Simulation summary

DFT-r2SCAN predicts that monoclinic Ca4Sr2Te3Se3 (C2/m) has a Te–neighbour distance averaged over the 6 closest atoms of 3.193 Å and a Se–neighbour distance averaged over the 6 closest atoms of 3.092 Å.

DFT-PBEsol predicts that trigonal In6P3AsSb2 (P3m1) has a lowest q = 0 optical phonon frequency ν_opt (minus sign if imaginary) of 24.46 1/cm.